Computed values

Q: What does DFT (PBEsol) give for the (11-20) surface of wurtzite CdO (P63mc) (3.6 Å film)?
A: The average nearest-neighbor distance is 2.098 Å, the slab thickness between the outermost nuclei is 1.882 Å and the minimum atomic pair distance r_min is 2.098 Å.

Task: estimate the DFT (PBEsol) result for the BaNiS₂(100) surface (P4/nmm) (slab thickness = 6.5 Å).
Answer: average nearest-neighbor distance 2.427 Å, slab thickness between the outermost nuclei 4.433 Å and minimum atomic pair distance r_min 2.175 Å

Task: estimate the rVV10 result for an atomically thin sheet of Al₂Ge₂Se₅ (P-3m1) (number of layers: 2).
Answer: average nearest-neighbor distance 2.688 Å, distance between the outermost atomic planes 28.82 Å and avg. interlayer spacing 15.99 Å

Q: What does DFT (PBEsol) give for the B2 CuZn(110) surface (slab thickness = 12.4 Å)?
A: The average nearest-neighbor distance is 2.513 Å, the slab thickness between the outermost nuclei is 10.58 Å and the minimum atomic pair distance r_min is 2.498 Å.

Q: What does r2SCAN meta-GGA give for the Al₂AsGaSr(11-20) surface (P3m1) (slab thickness = 6.4 Å)?
A: The average nearest-neighbor distance is 2.657 Å, the slab thickness between the outermost nuclei is 4.871 Å and the minimum atomic pair distance r_min is 2.487 Å.

Task: estimate the r2SCAN meta-GGA result for the (100) surface of perovskite NaSbO3 (Pnma) (11.0 Å film).
Answer: average nearest-neighbor distance 2.007 Å, slab thickness between the outermost nuclei 10.68 Å and minimum atomic pair distance r_min 1.863 Å

Q: What does DFT (PBEsol) give for the NiSi₄Ti(11-20) surface (R-3m) (slab thickness = 5.5 Å)?
A: The average nearest-neighbor distance is 2.324 Å, the slab thickness between the outermost nuclei is 3.766 Å and the minimum atomic pair distance r_min is 2.254 Å.

Q: What does DFT (PBE) give for a (010) film of TiSi (about 7 Å thick, with Al for the outermost Si)?
A: The average nearest-neighbor distance is 2.528 Å, the distance between the outermost atomic planes is 6.155 Å and the first-neighbor distance from a substitutional site to the film's host atoms is 2.662 Å.

Q: What does DFT (PBEsol) give for the AlPb(100) surface (C2/m) (slab thickness = 10.6 Å)?
A: The average nearest-neighbor distance is 2.978 Å, the slab thickness between the outermost nuclei is 8.296 Å and the minimum atomic pair distance r_min is 2.847 Å.

Task: estimate the DFT (PBEsol) result for the LiMnO₄P(100) surface (I-4) (slab thickness = 7.2 Å).
Answer: average nearest-neighbor distance 1.653 Å, slab thickness between the outermost nuclei 6.657 Å and minimum atomic pair distance r_min 1.514 Å

Task: estimate the DFT (PBE) result for the D024 HfPd₃(0001) surface (slab thickness = 7.0 Å).
Answer: average nearest-neighbor distance 2.753 Å, slab thickness between the outermost nuclei 4.619 Å and minimum atomic pair distance r_min 2.711 Å

Q: What does DFT (PBE) give for the (100) surface of D023 TiAl3 (I4/mmm) (7.8 Å film)?
A: The average nearest-neighbor distance is 2.752 Å, the slab thickness between the outermost nuclei is 6.181 Å and the minimum atomic pair distance r_min is 2.701 Å.

Q: What does PBE+D3(BJ) give for an atomically thin sheet of GaInS₂ (R3m) (number of layers: 2)?
A: The average nearest-neighbor distance is 2.447 Å, the distance between the outermost atomic planes is 12.85 Å and the avg. interlayer spacing is 7.902 Å.

Q: What does DFT (PBE) give for the FeNi(100) surface (C2/m) (slab thickness = 16.4 Å)?
A: The average nearest-neighbor distance is 2.458 Å, the slab thickness between the outermost nuclei is 14.30 Å and the minimum atomic pair distance r_min is 2.446 Å.

Q: What does r2SCAN meta-GGA give for the AgCl₂Li(10-10) surface (R-3m) (slab thickness = 7.5 Å)?
A: The average nearest-neighbor distance is 2.441 Å, the slab thickness between the outermost nuclei is 6.944 Å and the minimum atomic pair distance r_min is 2.327 Å.

Q: What does r²SCAN+D3(BJ) give for a sheet of AgNO2 (Imm2) (2 layers)?
A: The average nearest-neighbor distance is 1.464 Å, the distance between the outermost atomic planes is 5.836 Å and the avg. interlayer spacing is 3.490 Å.

Q: What does PBE+D3(BJ) give for a sheet of HfZrSe6 (Pm) (2 layers)?
A: The average nearest-neighbor distance is 2.575 Å, the distance between the outermost atomic planes is 15.51 Å and the avg. interlayer spacing is 9.244 Å.

Q: What does r²SCAN+D3(BJ) give for an atomically thin sheet of α-Cl₂Mg (R-3m) (number of layers: 2)?
A: The average nearest-neighbor distance is 2.492 Å, the distance between the outermost atomic planes is 8.613 Å and the avg. interlayer spacing is 5.873 Å.

Task: estimate the r2SCAN meta-GGA result for the AlGa₂Sb₃(11-20) surface (P3m1) (slab thickness = 8.8 Å).
Answer: average nearest-neighbor distance 2.649 Å, slab thickness between the outermost nuclei 7.156 Å and minimum atomic pair distance r_min 2.632 Å

Q: What does DFT (PBEsol) give for a (100)-cut slab of CoPd (approx. thickness: 8 Å, orientation: {110} (parent cubic basis), substitution: Ir for outermost Pd)?
A: The average nearest-neighbor distance is 2.429 Å, the distance between the outermost atomic planes is 6.439 Å and the first-neighbor distance from a substitutional site to the film's host atoms is 2.437 Å.

Q: What does rev-vdW-DF2 give for an atomically thin sheet of orthorhombic GeS (1-layer-thick film)?
A: The average nearest-neighbor distance is 2.417 Å, the distance between the outermost atomic planes is 2.600 Å, the cell length a is 3.661 Å and the unit cell dimension b is 4.352 Å.

Task: estimate the DFT (PBE) result for the Cl₂LiNaO₈(010) surface (Amm2) (slab thickness = 10.2 Å).
Answer: average nearest-neighbor distance 1.580 Å, slab thickness between the outermost nuclei 9.297 Å and minimum atomic pair distance r_min 1.431 Å

Q: What does DFT-LDA give for the zinc-blende GaSb(110) surface (F-43m) (slab thickness = 4.3 Å)?
A: The average nearest-neighbor distance is 2.575 Å, the slab thickness between the outermost nuclei is 2.707 Å and the minimum atomic pair distance r_min is 2.575 Å.

Task: estimate the PBE+D3(BJ) result for an atomically thin sheet of AsBrZn₂ (R3m) (number of layers: 3).
Answer: average nearest-neighbor distance 2.443 Å, distance between the outermost atomic planes 17.21 Å and avg. interlayer spacing 6.795 Å

Q: What does DFT (PBEsol) give for the (0001) surface plane of geikielite (MgO₃Ti) (slab thickness = 13.9 Å)?
A: The average nearest-neighbor distance is 1.893 Å, the slab thickness between the outermost nuclei is 11.94 Å and the minimum atomic pair distance r_min is 1.840 Å.

Task: estimate the DFT (PBEsol) result for the (10-10) surface of anti-CdI2-type Ti2O (P-3m1) (12.8 Å film).
Answer: average nearest-neighbor distance 2.064 Å, slab thickness between the outermost nuclei 11.51 Å and minimum atomic pair distance r_min 1.979 Å

Q: What does DFT (PBE) give for an atomically thin sheet of BaBi₂CaF₂S₄?
A: The average nearest-neighbor distance is 2.544 Å, the distance between the outermost atomic planes is 11.35 Å, the cell length a is 5.751 Å, the unit cell dimension b is 5.768 Å, the average distance from Ca to its 4 nearest neighbors is 2.330 Å and the average distance from Ba to its 4 nearest neighbors is 2.683 Å.

Task: estimate the DFT (PBEsol) result for the FeLiN(11-20) surface (P6₃mc) (slab thickness = 5.9 Å) (remark: doubtful).
Answer: average nearest-neighbor distance 1.824 Å, slab thickness between the outermost nuclei 4.863 Å and minimum atomic pair distance r_min 1.705 Å

Q: What does DFT (PBE) give for the (010) surface of Al4PAs3 (Cm) (8.0 Å film)?
A: The average nearest-neighbor distance is 2.408 Å, the slab thickness between the outermost nuclei is 6.601 Å and the minimum atomic pair distance r_min is 2.342 Å.

Task: estimate the DFT-LDA result for a sheet of NbWTe2S2.
Answer: average nearest-neighbor distance 2.508 Å, distance between the outermost atomic planes 3.987 Å, cell length a 3.271 Å, unit cell dimension b 5.785 Å, average distance from S to its 3 nearest neighbors 2.403 Å and average distance from Te to its 3 nearest neighbors 2.763 Å

Q: What does DFT (PBE) give for the (110) surface of GeCo (Pm-3m) (10.4 Å film)?
A: The average nearest-neighbor distance is 2.457 Å, the slab thickness between the outermost nuclei is 8.549 Å and the minimum atomic pair distance r_min is 2.375 Å.

Task: estimate the DFT (PBE) result for the AlAsBiGa(11-20) surface (R3m) (slab thickness = 10.8 Å).
Answer: average nearest-neighbor distance 2.555 Å, slab thickness between the outermost nuclei 9.620 Å and minimum atomic pair distance r_min 2.456 Å